Relaxed structures from a DFT study of Mg at the coincidence interface of Ir(111) with O-terminated α-quartz SiO2(0001)

They can include metastable forms and reference structures, such as a clean host or a free molecule. Learned potentials proposed many of the starting structures, and made any amorphous part.

A periodic cell (Ir77MgO48Si20), relaxed in r2SCAN with the first 25 atoms held:
146
Lattice="9.5154 2.3545 0 -6.7967 7.0634 0 0.8996 0.0481 23.8872" pbc="T T T"
Ir -0.681 1.996 0.01
Ir 1.991 2.03 0.013
Ir 4.711 2.02 0.024
Ir 7.373 2.006 0.012
Ir -2.09 4.313 0.049
Ir -0.788 6.667 0.036
Ir 4.712 6.738 0.035
Ir 0.621 4.396 0.058
Si 3.661 5.939 20.969
Si 1.976 1.242 21.064
Si 6.921 3.018 21.11
Si -1.114 5.531 21.125
O 3.867 4.544 21.793
O -5.101 6.904 21.824
O 6.925 4.425 21.892
O 2.847 6.952 21.947
O -1.066 4.178 21.991
O 1.692 2.418 22.22
O -1.355 6.789 22.16
O 6.952 1.861 22.285
Ir 4.201 4.455 23.779
Ir -5.232 6.776 23.821
Ir 6.935 4.45 23.862
Ir -2.529 6.747 23.866
Ir 2.864 6.812 23.873
Ir 3.326 1.257 2.138
Ir 4.674 3.615 2.116
Ir 7.41 3.61 2.119
Ir -4.827 5.972 2.139
Ir 0.609 5.971 2.132
Ir 1.976 8.322 2.119
Ir 0.612 1.235 2.192
Ir -0.749 3.593 2.202
Ir 1.989 3.608 2.184
Ir -2.119 5.939 2.211
Ir 6.028 5.944 2.175
Ir 3.314 5.959 2.156
Ir -0.753 8.307 2.23
Ir 1.941 0.453 4.374
Ir -2.133 2.81 4.366
Ir 0.596 2.811 4.402
Ir 3.307 2.808 4.369
Ir 6.025 2.813 4.383
Ir 8.748 2.816 4.371
Ir -3.492 5.179 4.387
Ir -0.781 5.156 4.397
Ir 1.952 5.169 4.382
Ir 4.66 5.161 4.396
Ir -2.124 7.534 4.418
Ir 0.602 7.513 4.389
Ir 3.307 7.515 4.392
Ir -0.793 2.036 6.629
Ir 1.938 2.035 6.622
Ir 4.654 2.039 6.61
Ir 7.366 2.042 6.613
Ir -2.141 4.382 6.614
Ir 0.578 4.389 6.612
Ir 3.298 4.384 6.611
Ir 6 4.392 6.595
Ir -6.225 6.74 6.595
Ir -3.497 6.739 6.621
Ir 1.928 6.735 6.619
Ir 4.656 6.732 6.615
Ir -0.776 6.757 6.601
Ir 0.558 1.268 8.791
Ir -0.83 3.591 8.849
Ir 4.621 3.621 8.843
Ir 7.341 3.617 8.837
Ir 0.557 5.946 8.831
Ir 5.973 5.944 8.848
Ir -4.88 5.953 8.769
Ir -2.161 5.964 8.835
Ir -0.805 8.283 8.849
Ir 1.909 8.29 8.822
Ir 3.266 1.24 8.875
Ir 1.92 3.607 8.889
Ir 3.308 5.929 8.854
Ir 6.01 2.793 10.924
Ir 8.688 2.798 10.95
Ir -3.547 5.241 10.931
Ir 3.302 7.525 10.897
Ir 1.846 0.506 10.975
Ir 3.268 2.818 10.999
Ir 0.458 2.859 11.027
Ir -0.843 5.176 10.956
Ir 1.929 5.173 10.972
Ir 7.191 5.196 11.03
Ir -2.157 7.54 11.041
Ir 0.564 7.522 11.036
O 0.356 0.183 12.63
O 4.981 7.522 12.723
O -0.204 2.753 12.929
O 6.16 5.23 12.925
Mg 4.138 4.654 13.042
O 2.232 5.295 12.985
O -2.144 7.532 13.041
O 0.713 7.497 13.03
O 3.474 2.844 13.062
Si -0.002 1.363 13.731
Si 5.764 6.568 13.778
Si 4.432 1.808 13.892
Si 1.177 6.199 13.853
O 5.728 2.75 14.25
O -0.072 5.299 14.364
O 1.295 1.562 14.63
O 8.286 3.201 14.642
O -2.674 4.988 14.654
O 4.539 5.891 14.7
O 2.035 6.63 15.167
O 3.79 1.458 15.334
Si 6.877 2.95 15.388
Si -1.259 5.155 15.441
Si 2.277 1.226 15.83
Si 3.349 5.991 15.842
O 6.858 1.655 16.349
O -1.115 3.819 16.338
O 6.598 4.252 16.326
O 3.087 4.477 16.332
O -4.731 6.763 16.28
O -1.267 6.431 16.425
O 1.93 2.21 17.057
O 3.746 6.909 17.078
Si -2.061 2.901 17.282
Si -0.569 7.587 17.321
Si 4.082 8.411 17.545
Si 2.481 3.627 17.589
O 2.783 9.222 18.026
O 6.41 6.123 18.155
O 0.67 6.985 18.176
O -1.093 2.117 18.287
O 1.255 4.435 18.259
O -1.715 8.174 18.304
O 3.66 3.323 18.64
O -4.396 5.984 18.764
Si 9.187 3.314 19.087
Si 1.24 5.809 19.127
Si 4.444 2.13 19.396
Si -3.519 4.77 19.363
O 2.773 5.985 19.607
O 0.972 1.545 19.833
O -2.2 5.461 19.956
O 8.214 2.706 20.208
O 5.638 2.837 20.187
O 3.47 1.376 20.446
O 0.327 5.73 20.438
O 5.155 6.402 20.524

A periodic cell (Ir77MgO48Si20), relaxed in r2SCAN with the first 25 atoms held:
146
Lattice="9.5154 2.3545 0 -6.7967 7.0634 0 0.8996 0.0481 23.8872" pbc="T T T"
Ir -0.681 1.996 0.01
Ir 1.991 2.03 0.013
Ir 4.711 2.02 0.024
Ir 7.373 2.006 0.012
Ir -2.09 4.313 0.049
Ir -0.788 6.667 0.036
Ir 4.712 6.738 0.035
Ir 0.621 4.396 0.058
Si 3.661 5.939 20.969
Si 1.976 1.242 21.064
Si 6.921 3.018 21.11
Si -1.114 5.531 21.125
O 3.867 4.544 21.793
O -5.101 6.904 21.824
O 6.925 4.425 21.892
O 2.847 6.952 21.947
O -1.066 4.178 21.991
O 1.692 2.418 22.22
O -1.355 6.789 22.16
O 6.952 1.861 22.285
Ir 4.201 4.455 23.779
Ir -5.232 6.776 23.821
Ir 6.935 4.45 23.862
Ir -2.529 6.747 23.866
Ir 2.864 6.812 23.873
Ir 3.331 1.266 2.138
Ir 4.681 3.615 2.121
Ir 7.414 3.61 2.122
Ir -4.821 5.973 2.143
Ir 0.619 5.975 2.13
Ir 1.978 8.322 2.119
Ir 0.619 1.237 2.193
Ir -0.742 3.592 2.201
Ir 1.997 3.611 2.186
Ir -2.114 5.938 2.205
Ir 6.034 5.945 2.174
Ir 3.322 5.964 2.158
Ir -0.755 8.311 2.231
Ir 1.954 0.457 4.373
Ir -2.12 2.817 4.371
Ir 0.608 2.815 4.405
Ir 3.318 2.821 4.388
Ir 6.045 2.808 4.404
Ir 8.759 2.821 4.368
Ir -3.48 5.18 4.387
Ir -0.759 5.165 4.383
Ir 1.963 5.174 4.385
Ir 4.672 5.164 4.382
Ir -2.125 7.519 4.416
Ir 0.604 7.523 4.371
Ir 3.316 7.518 4.406
Ir -0.775 2.042 6.635
Ir 1.952 2.03 6.622
Ir 4.671 2.047 6.613
Ir 7.378 2.045 6.616
Ir -2.13 4.389 6.611
Ir 0.589 4.396 6.615
Ir 3.309 4.383 6.615
Ir 6.015 4.402 6.592
Ir -6.211 6.743 6.602
Ir 1.943 6.745 6.619
Ir -3.475 6.75 6.623
Ir -0.761 6.762 6.597
Ir 4.665 6.752 6.617
Ir 0.587 1.254 8.801
Ir 4.644 3.601 8.82
Ir 7.386 3.63 8.84
Ir -4.894 5.961 8.814
Ir -2.142 5.973 8.848
Ir 0.596 5.979 8.843
Ir 3.28 5.997 8.833
Ir 6.013 5.989 8.801
Ir 1.957 8.313 8.823
Ir 3.293 1.255 8.888
Ir -0.781 3.6 8.864
Ir 1.926 3.598 8.883
Ir -0.783 8.294 8.864
Ir 8.714 2.854 10.924
Ir -3.534 5.207 10.921
Ir 4.674 5.159 10.895
Ir 1.909 0.484 10.951
Ir 3.329 2.847 11.026
Ir 6.055 2.851 10.954
Ir -0.81 5.194 10.971
Ir 1.942 5.186 10.958
Ir 0.573 7.542 11.014
Ir 0.532 2.831 11.065
Ir -2.203 2.863 11.1
Ir -2.129 7.534 11.063
Mg 3.049 7.436 12.478
O 3.158 9.421 12.581
O 4.994 7.17 12.695
O 2.278 5.413 12.907
O 0.367 2.607 13.045
O 3.525 2.925 12.987
O 1.007 7.546 13.041
O -2.003 7.674 13.037
O 6.896 5.369 13.103
Si 0.276 1.177 13.773
Si 4.58 2.018 13.824
Si 5.916 6.416 13.843
Si 1.193 6.151 13.881
O 5.973 2.812 14.126
O -0.129 5.351 14.299
O 1.569 0.892 14.674
O 8.496 3.185 14.661
O -2.745 5.157 14.688
O 4.739 5.806 14.782
O 2.138 6.519 15.146
O 3.99 1.733 15.306
Si 7.035 3.008 15.34
Si -1.306 5.271 15.427
Si 3.567 6.158 15.84
Si 2.514 1.425 15.852
O 6.954 1.74 16.342
O 6.742 4.305 16.278
O -1.139 3.97 16.366
O -1.189 6.565 16.367
O 1.886 2.752 16.518
O 3.969 7.485 16.626
O 3.379 4.902 16.8
O -4.197 7.345 16.966
Si -2.055 3.002 17.283
Si -0.474 7.669 17.304
Si 2.502 3.801 17.578
Si -5.283 6.351 17.614
O 9.631 2.378 17.944
O 6.332 6.172 18.12
O 0.767 7.037 18.142
O 1.223 4.462 18.308
O -1.106 2.287 18.364
O -1.591 8.188 18.35
O 3.514 3.113 18.615
O -4.601 5.879 18.98
Si 9.172 3.429 19.082
Si 1.247 5.856 19.13
Si 4.447 2.08 19.414
Si -3.557 4.737 19.41
O 2.796 5.994 19.597
O 0.971 1.599 19.852
O -2.216 5.434 19.962
O 8.192 2.74 20.16
O 5.593 2.863 20.224
O 0.313 5.805 20.43
O 3.488 1.306 20.473
O 5.198 6.311 20.59

A periodic cell (Ir77MgO48Si20), relaxed in r2SCAN with the first 25 atoms held:
146
Lattice="9.5154 2.3545 0 -6.7967 7.0634 0 0.8996 0.0481 23.8872" pbc="T T T"
Ir -0.681 1.996 0.01
Ir 1.991 2.03 0.013
Ir 4.711 2.02 0.024
Ir 7.373 2.006 0.012
Ir -2.09 4.313 0.049
Ir -0.788 6.667 0.036
Ir 4.712 6.738 0.035
Ir 0.621 4.396 0.058
Si 3.661 5.939 20.969
Si 1.976 1.242 21.064
Si 6.921 3.018 21.11
Si -1.114 5.531 21.125
O 3.867 4.544 21.793
O -5.101 6.904 21.824
O 6.925 4.425 21.892
O 2.847 6.952 21.947
O -1.066 4.178 21.991
O 1.692 2.418 22.22
O -1.355 6.789 22.16
O 6.952 1.861 22.285
Ir 4.201 4.455 23.779
Ir -5.232 6.776 23.821
Ir 6.935 4.45 23.862
Ir -2.529 6.747 23.866
Ir 2.864 6.812 23.873
Ir 3.343 1.251 2.138
Ir 4.696 3.607 2.124
Ir 7.432 3.607 2.116
Ir -4.803 5.961 2.141
Ir 0.632 5.967 2.127
Ir 1.998 8.318 2.121
Ir 0.637 1.229 2.193
Ir -0.726 3.583 2.202
Ir 2.011 3.605 2.181
Ir -2.101 5.929 2.212
Ir 6.049 5.937 2.175
Ir 3.335 5.96 2.162
Ir -0.729 8.302 2.229
Ir -2.088 2.798 4.362
Ir 0.644 2.801 4.405
Ir 3.355 2.797 4.37
Ir 6.074 2.8 4.39
Ir 8.795 2.804 4.371
Ir 4.702 5.143 4.403
Ir -3.432 5.158 4.407
Ir -0.72 5.15 4.379
Ir 2.002 5.158 4.379
Ir -4.806 7.502 4.371
Ir -2.077 7.512 4.411
Ir 0.641 7.51 4.382
Ir 3.358 7.505 4.41
Ir -0.717 2.019 6.62
Ir 1.999 2.017 6.617
Ir 4.721 2.019 6.615
Ir 7.44 2.026 6.622
Ir -2.069 4.361 6.625
Ir 0.645 4.365 6.61
Ir 3.368 4.369 6.63
Ir 6.083 4.379 6.59
Ir -6.156 6.716 6.596
Ir -3.428 6.722 6.625
Ir -0.703 6.734 6.604
Ir 2 6.713 6.617
Ir 4.725 6.723 6.619
Ir 0.636 1.265 8.808
Ir 4.729 3.574 8.825
Ir 7.476 3.59 8.823
Ir -4.794 5.945 8.764
Ir -2.071 5.942 8.833
Ir 0.66 5.904 8.832
Ir 6.139 5.924 8.841
Ir 2.009 8.245 8.84
Ir -0.709 8.266 8.849
Ir 3.347 1.232 8.854
Ir -0.686 3.547 8.912
Ir 1.985 3.566 8.857
Ir 3.39 5.9 8.87
Ir 1.949 0.492 10.919
Ir 6.108 2.785 10.945
Ir 8.802 2.75 10.915
Ir -0.733 5.191 10.937
Ir 3.383 2.789 10.973
Ir 4.809 5.109 10.992
Ir -3.447 5.249 10.961
Ir 2.025 5.157 10.98
Ir -2.066 7.519 11.04
Ir 0.647 7.494 11.036
Ir 3.413 7.487 10.959
Ir -2.022 2.878 11.154
O 0.278 0.259 12.689
O 4.875 7.611 12.708
O 5.958 5.211 12.799
O -0.652 2.699 12.895
O 3.143 2.688 13.013
O 1.878 5.131 13.024
O 0.689 7.53 13.042
O -2.128 7.563 13.033
Mg 1.278 3.31 13.184
Si -0.384 1.319 13.721
Si 5.49 6.489 13.735
Si 4.22 1.8 13.862
Si 1.001 6.213 13.884
O 5.442 2.743 14.359
O -0.26 5.272 14.355
O 0.918 1.833 14.627
O -2.855 4.856 14.587
O 8.024 3.046 14.666
O 4.375 5.902 14.727
O 3.448 1.323 15.207
O 1.86 6.555 15.208
Si -1.478 5.059 15.41
Si 6.622 2.84 15.451
Si 1.952 1.212 15.755
Si 3.204 5.897 15.821
O -5.202 6.748 16.093
O -1.257 3.693 16.253
O 2.906 4.378 16.304
O -0.131 8.557 16.326
O 6.459 4.114 16.44
O -1.476 6.294 16.455
O 1.784 2.12 17.065
O 3.625 6.787 17.087
Si 7.405 5.131 17.288
Si -0.684 7.417 17.329
Si 3.977 8.304 17.473
Si 2.404 3.517 17.596
O 0.608 6.809 18.095
O -1.044 1.995 18.191
O 6.448 6.003 18.237
O 2.744 9.043 18.175
O 1.221 4.3 18.359
O -1.735 8.039 18.383
O -4.291 5.936 18.492
O 3.654 3.2 18.554
Si 9.204 3.253 19.099
Si 1.225 5.728 19.132
Si -3.508 4.774 19.311
Si 4.452 2.077 19.4
O 2.755 5.926 19.612
O 0.999 1.516 19.805
O -2.213 5.471 19.955
O 5.655 2.827 20.148
O 8.236 2.73 20.256
O 3.482 1.379 20.486
O 0.325 5.744 20.452
O 5.107 6.494 20.481

A periodic cell (Ir78MgO48Si20), relaxed in r2SCAN with the first 25 atoms held:
147
Lattice="9.5154 2.3545 0 -6.7967 7.0634 0 0.8996 0.0481 23.8872" pbc="T T T"
Ir -0.681 1.996 0.01
Ir 1.991 2.03 0.013
Ir 4.711 2.02 0.024
Ir 7.373 2.006 0.012
Ir -2.09 4.313 0.049
Ir -0.788 6.667 0.036
Ir 4.712 6.738 0.035
Ir 0.621 4.396 0.058
Si 3.661 5.939 20.969
Si 1.976 1.242 21.064
Si 6.921 3.018 21.11
Si -1.114 5.531 21.125
O 3.867 4.544 21.793
O -5.101 6.904 21.824
O 6.925 4.425 21.892
O 2.847 6.952 21.947
O -1.066 4.178 21.991
O 1.692 2.418 22.22
O -1.355 6.789 22.16
O 6.952 1.861 22.285
Ir 4.201 4.455 23.779
Ir -5.232 6.776 23.821
Ir 6.935 4.45 23.862
Ir -2.529 6.747 23.866
Ir 2.864 6.812 23.873
Ir 3.323 1.263 2.136
Ir 4.67 3.622 2.111
Ir 7.409 3.613 2.117
Ir -4.827 5.977 2.135
Ir 0.61 5.978 2.125
Ir 1.976 8.331 2.111
Ir 0.613 1.243 2.188
Ir -0.75 3.597 2.199
Ir 1.99 3.616 2.177
Ir -2.123 5.94 2.207
Ir 6.026 5.949 2.171
Ir 3.315 5.967 2.153
Ir -0.757 8.314 2.226
Ir 1.94 0.465 4.367
Ir -2.136 2.823 4.358
Ir 0.596 2.827 4.393
Ir 3.306 2.82 4.365
Ir 6.021 2.822 4.38
Ir 8.744 2.829 4.36
Ir -3.493 5.19 4.386
Ir -0.773 5.173 4.379
Ir 1.953 5.182 4.374
Ir 4.656 5.173 4.383
Ir -2.129 7.537 4.406
Ir 0.591 7.53 4.367
Ir 3.303 7.526 4.388
Ir -0.79 2.047 6.605
Ir 1.934 2.054 6.612
Ir 4.645 2.062 6.602
Ir 7.362 2.055 6.6
Ir -2.15 4.4 6.608
Ir 0.577 4.41 6.598
Ir 3.293 4.407 6.61
Ir 5.999 4.406 6.572
Ir -6.228 6.759 6.576
Ir -3.509 6.763 6.614
Ir -0.787 6.773 6.604
Ir 1.932 6.753 6.595
Ir 4.649 6.758 6.613
Ir 0.555 1.289 8.777
Ir -0.821 3.608 8.814
Ir 4.61 3.612 8.807
Ir 7.362 3.632 8.804
Ir -4.896 5.996 8.775
Ir -2.163 5.999 8.814
Ir 0.565 5.982 8.807
Ir 5.997 5.991 8.787
Ir -0.805 8.323 8.834
Ir 1.891 8.326 8.778
Ir 3.247 1.276 8.877
Ir 1.895 3.623 8.882
Ir 3.268 5.952 8.87
Ir 8.682 2.833 10.929
Ir 6.013 2.85 10.923
Ir -0.833 5.208 10.912
Ir -3.588 5.253 10.934
Ir 3.249 7.534 10.914
Ir 1.832 0.53 10.97
Ir -2.223 2.898 10.998
Ir 0.457 2.869 11.03
Ir 3.285 2.87 11.035
Ir 1.898 5.197 11.013
Ir 4.658 5.226 10.99
Ir -2.166 7.614 11.009
Ir 0.541 7.552 11.036
O 9.881 2.477 12.612
O 6.101 5.206 12.838
O -0.175 2.709 12.966
O 3.383 2.962 13.015
O 1.946 5.198 12.978
O -3.883 5.422 12.959
O 0.63 7.524 13.06
O -2.149 7.762 13.076
Mg -1.932 5.906 13.25
Si 0.011 1.299 13.731
Si 4.376 2.072 13.904
Si 1.09 6.214 13.864
Si 5.715 6.419 13.852
O 5.738 2.863 14.275
O -0.301 5.45 14.419
O 1.305 1.456 14.638
O 8.303 3.138 14.657
O 4.459 6.028 14.738
O -2.592 4.662 14.84
O 1.912 6.554 15.21
O 3.784 1.591 15.344
Si 6.886 2.922 15.402
Si -1.237 5.016 15.696
Si 3.291 6.007 15.844
Si 2.294 1.26 15.857
O 6.788 1.577 16.3
O 6.671 4.197 16.4
O 3.108 4.503 16.388
O -4.619 6.799 16.361
O -0.948 3.691 16.529
O -1.323 6.318 16.623
O 1.883 2.26 17.052
O 3.642 6.983 17.062
Si 7.457 5.204 17.394
Si -0.598 7.581 17.369
Si 2.46 3.656 17.612
Si 4.07 8.446 17.554
O 9.573 2.246 17.985
O 6.388 6.18 18.108
O 0.665 7.042 18.224
O 5.047 1.143 18.31
O 1.233 4.481 18.262
O -1.219 2.115 18.524
O 3.61 3.334 18.688
O -4.466 5.975 18.819
Si 1.241 5.843 19.145
Si 9.175 3.29 19.153
Si 4.429 2.154 19.417
Si -3.535 4.779 19.369
O 2.779 6.003 19.606
O 0.978 1.545 19.837
O -2.204 5.461 19.951
O 5.656 2.86 20.16
O 8.248 2.619 20.276
O 3.481 1.381 20.473
O 0.33 5.742 20.454
O 5.167 6.373 20.524

A periodic cell (Ir78MgO48Si20), relaxed in r2SCAN with the first 25 atoms held:
147
Lattice="9.5154 2.3545 0 -6.7967 7.0634 0 0.8996 0.0481 23.8872" pbc="T T T"
Ir -0.681 1.996 0.01
Ir 1.991 2.03 0.013
Ir 4.711 2.02 0.024
Ir 7.373 2.006 0.012
Ir -2.09 4.313 0.049
Ir -0.788 6.667 0.036
Ir 4.712 6.738 0.035
Ir 0.621 4.396 0.058
Si 3.661 5.939 20.969
Si 1.976 1.242 21.064
Si 6.921 3.018 21.11
Si -1.114 5.531 21.125
O 3.867 4.544 21.793
O -5.101 6.904 21.824
O 6.925 4.425 21.892
O 2.847 6.952 21.947
O -1.066 4.178 21.991
O 1.692 2.418 22.22
O -1.355 6.789 22.16
O 6.952 1.861 22.285
Ir 4.201 4.455 23.779
Ir -5.232 6.776 23.821
Ir 6.935 4.45 23.862
Ir -2.529 6.747 23.866
Ir 2.864 6.812 23.873
Ir 3.34 1.253 2.132
Ir 4.691 3.608 2.118
Ir 7.428 3.611 2.113
Ir -4.81 5.968 2.135
Ir 0.629 5.97 2.121
Ir 1.989 8.322 2.112
Ir 0.631 1.231 2.187
Ir -0.731 3.587 2.194
Ir 2.008 3.608 2.177
Ir -2.102 5.931 2.208
Ir 6.045 5.94 2.171
Ir 3.331 5.96 2.153
Ir -0.735 8.305 2.223
Ir -2.098 2.805 4.357
Ir 0.634 2.805 4.391
Ir 3.346 2.805 4.361
Ir 6.064 2.805 4.38
Ir 8.784 2.809 4.365
Ir -3.454 5.171 4.383
Ir -0.732 5.153 4.374
Ir 1.992 5.162 4.376
Ir 4.695 5.154 4.379
Ir -4.818 7.51 4.364
Ir -2.087 7.52 4.399
Ir 0.633 7.511 4.367
Ir 3.344 7.508 4.39
Ir -0.724 2.027 6.61
Ir 1.991 2.027 6.599
Ir 4.702 2.025 6.605
Ir 7.423 2.029 6.601
Ir -2.086 4.371 6.605
Ir 0.629 4.377 6.595
Ir 3.341 4.381 6.6
Ir 6.063 4.381 6.577
Ir -6.171 6.731 6.588
Ir -3.442 6.731 6.607
Ir -0.72 6.738 6.585
Ir 1.983 6.726 6.602
Ir 4.707 6.73 6.605
Ir -4.816 5.963 8.745
Ir 0.633 1.257 8.8
Ir 3.361 1.259 8.82
Ir -0.743 3.58 8.842
Ir 4.678 3.596 8.781
Ir 7.439 3.599 8.792
Ir 0.637 5.928 8.811
Ir -2.086 5.966 8.828
Ir 6.066 5.961 8.772
Ir -0.72 8.276 8.821
Ir 1.997 8.272 8.827
Ir 1.972 3.584 8.881
Ir 3.344 5.914 8.861
Ir 1.993 0.49 10.907
Ir 6.078 2.812 10.881
Ir 8.808 2.8 10.915
Ir -0.765 5.162 10.945
Ir -3.468 5.25 10.934
Ir 3.378 2.816 11.023
Ir -2.144 2.862 11.011
Ir 1.998 5.147 11.006
Ir 4.771 5.151 10.972
Ir 0.635 7.476 10.982
Ir 3.411 7.53 10.959
Ir 0.558 2.806 11.066
Ir -2.066 7.54 11.059
O 4.872 7.678 12.708
O 6.052 5.311 12.813
O 9.114 2.525 12.885
O 3.39 2.873 13.012
O 2.082 5.146 12.958
O 0.688 7.36 13.045
O 0.035 2.783 13.052
O -1.992 7.698 13.078
Mg 7.214 2.159 13.216
Si 5.573 6.6 13.734
Si -0.114 1.424 13.877
Si 4.339 1.943 13.896
Si 1.115 6.034 13.872
O 5.727 2.767 14.4
O -0.184 5.223 14.371
O -2.767 5.018 14.533
O 1.193 1.102 14.711
O 8.066 3.504 14.849
O 4.515 6.052 14.811
O 1.929 6.54 15.178
O 3.71 1.565 15.329
Si -1.412 5.184 15.402
Si 6.715 3.109 15.683
Si 2.256 1.195 15.892
Si 3.305 6.051 15.866
O -1.315 3.878 16.361
O 3.131 4.552 16.434
O -1.31 6.493 16.355
O 6.819 1.735 16.496
O 6.366 4.331 16.641
O -4.491 6.812 16.578
O 1.793 2.323 16.939
O 3.571 7.066 17.081
Si -0.609 7.562 17.349
Si -2.191 3.045 17.427
Si 2.452 3.643 17.586
Si 4.019 8.493 17.644
O 9.54 2.378 17.937
O 6.285 6.323 18.216
O 0.648 6.954 18.163
O 1.23 4.421 18.295
O -1.18 2.3 18.427
O -1.754 8.099 18.354
O 3.605 3.23 18.628
O -4.657 6.008 19.01
Si 9.155 3.441 19.1
Si 1.242 5.804 19.132
Si 4.434 2.099 19.417
Si -3.61 4.883 19.489
O 2.786 5.98 19.598
O 0.974 1.601 19.84
O -2.252 5.555 20
O 8.22 2.735 20.199
O 5.642 2.832 20.168
O 0.322 5.735 20.437
O 3.481 1.358 20.487
O 5.181 6.4 20.643

A periodic cell (Ir77MgO48Si20), relaxed in r2SCAN with the first 25 atoms held:
146
Lattice="9.5154 2.3545 0 -6.7967 7.0634 0 0.8996 0.0481 23.8872" pbc="T T T"
Ir -0.681 1.996 0.01
Ir 1.991 2.03 0.013
Ir 4.711 2.02 0.024
Ir 7.373 2.006 0.012
Ir -2.09 4.313 0.049
Ir -0.788 6.667 0.036
Ir 4.712 6.738 0.035
Ir 0.621 4.396 0.058
Si 3.661 5.939 20.969
Si 1.976 1.242 21.064
Si 6.921 3.018 21.11
Si -1.114 5.531 21.125
O 3.867 4.544 21.793
O -5.101 6.904 21.824
O 6.925 4.425 21.892
O 2.847 6.952 21.947
O -1.066 4.178 21.991
O 1.692 2.418 22.22
O -1.355 6.789 22.16
O 6.952 1.861 22.285
Ir 4.201 4.455 23.779
Ir -5.232 6.776 23.821
Ir 6.935 4.45 23.862
Ir -2.529 6.747 23.866
Ir 2.864 6.812 23.873
Ir 3.338 1.252 2.137
Ir 4.689 3.613 2.122
Ir 7.424 3.606 2.116
Ir -4.812 5.966 2.135
Ir 0.627 5.968 2.127
Ir 1.994 8.317 2.117
Ir 0.63 1.229 2.194
Ir -0.736 3.585 2.203
Ir 2.006 3.606 2.184
Ir -2.105 5.928 2.212
Ir 6.049 5.932 2.18
Ir 3.333 5.957 2.151
Ir -0.736 8.305 2.232
Ir -2.088 2.795 4.381
Ir 0.636 2.802 4.396
Ir 3.346 2.8 4.367
Ir 6.052 2.793 4.404
Ir 8.781 2.804 4.364
Ir -3.454 5.166 4.389
Ir -0.735 5.152 4.384
Ir 1.989 5.158 4.386
Ir 4.697 5.157 4.399
Ir -4.819 7.504 4.38
Ir -2.088 7.513 4.409
Ir 0.631 7.508 4.379
Ir 3.344 7.503 4.397
Ir -0.738 2.02 6.618
Ir 1.991 2.016 6.619
Ir 4.706 2.025 6.62
Ir 7.428 2.028 6.617
Ir -2.094 4.365 6.63
Ir 0.63 4.371 6.611
Ir 3.354 4.37 6.619
Ir 6.061 4.375 6.591
Ir -6.17 6.729 6.596
Ir -3.449 6.725 6.62
Ir -0.725 6.739 6.612
Ir 1.986 6.72 6.611
Ir 4.705 6.721 6.61
Ir 0.663 1.226 8.825
Ir 3.329 1.221 8.85
Ir -0.748 3.574 8.815
Ir 4.696 3.568 8.838
Ir 7.442 3.58 8.832
Ir 0.64 5.936 8.828
Ir 6.096 5.926 8.834
Ir -4.827 5.979 8.789
Ir -2.107 5.956 8.836
Ir 1.988 8.284 8.824
Ir 1.981 3.559 8.879
Ir 3.35 5.897 8.867
Ir -0.726 8.273 8.856
Ir 8.838 2.761 10.922
Ir -3.505 5.221 10.902
Ir 3.35 7.496 10.907
Ir 0.572 2.85 10.969
Ir 3.336 2.786 10.988
Ir 6.09 2.772 10.957
Ir 2.01 5.136 11.022
Ir -0.764 5.171 10.95
Ir 4.757 5.154 10.998
Ir -2.066 7.502 11.007
Ir 0.632 7.516 11.051
Ir -2.101 2.85 11.169
Mg -4.444 7.465 12.546
O 0.352 0.294 12.727
O -0.57 2.735 12.8
O 5.949 5.325 12.801
O -4.434 5.473 12.796
O 3.083 2.512 12.968
O 1.989 5.158 12.977
O 0.665 7.48 13.039
O -2.338 7.503 13.057
Si -0.25 1.423 13.739
Si 1.017 6.121 13.844
Si 5.538 6.592 13.782
Si 4.258 1.843 13.881
O 5.524 2.767 14.249
O -0.31 5.292 14.287
O 8.05 3.196 14.593
O 1.003 1.757 14.695
O -2.833 4.845 14.725
O 4.341 6.033 14.68
O 1.807 6.485 15.215
O 3.547 1.435 15.28
Si 6.676 2.921 15.392
Si -1.405 5.083 15.445
Si 2.041 1.286 15.834
Si 3.204 5.945 15.811
O -5.004 6.796 16.173
O 6.698 1.582 16.284
O -1.17 3.732 16.311
O 3.047 4.425 16.345
O 6.482 4.191 16.387
O -1.385 6.341 16.462
O 1.834 2.201 17.127
O 3.591 6.88 17.058
Si 7.403 5.194 17.287
Si -0.657 7.52 17.309
Si 3.991 8.367 17.495
Si 2.442 3.616 17.618
O 2.734 9.164 18.09
O 6.401 6.086 18.174
O 0.612 6.967 18.156
O -1.122 2.065 18.279
O 1.225 4.435 18.287
O -1.77 8.142 18.307
O -4.373 5.965 18.619
O 3.628 3.302 18.659
Si 9.182 3.298 19.106
Si 1.223 5.823 19.126
Si -3.527 4.785 19.331
Si 4.434 2.117 19.401
O 2.756 5.99 19.613
O 0.978 1.542 19.827
O -2.216 5.47 19.959
O 5.654 2.821 20.163
O 8.238 2.71 20.257
O 0.322 5.753 20.447
O 3.478 1.371 20.472
O 5.132 6.448 20.505
